With r2SCAN+rVV10, we obtain for a neutral Li interstitial in YPaO4 (I41/amd) (24-atom cell, from the pure elements) (remark: doubtful: it includes the strain energy of another functional's geometry) a defect formation energy of 1.26 eV.
Calculations on a neutral Li interstitial in 4H-Ge (P63/mmc) (32-atom cell, from the pure elements) with DFT (PBEsol) (remark: doubtful) yield a defect formation energy of -0.17 eV.
With DFT (r2SCAN), we obtain for a neutral O vacancy (9-fold site) in SrCeO3 (P3m1) (45-atom cell, from the pure elements) (remark: doubtful: it includes the strain energy of another functional's geometry) a defect formation energy of 3.77 eV.
With PBE+D3(BJ), we obtain for the point defect H_i^0 in TiVI6 (P-31m, no. 162) (24-atom supercell, referenced to the pure elements) a defect formation energy of 0.93 eV.